DFT-PBEsol run on monoclinic BaAs2 (P21/m) finished: average of the 9 shortest interatomic distances from the Ba site = 3.360 Å